DFT results

compound  space group  method  bulk modulus [GPa]
LaRu2AlC  Cmcm  r2SCAN  145
C12H8Ag3N3O7  P-1  r2SCAN+rVV10  27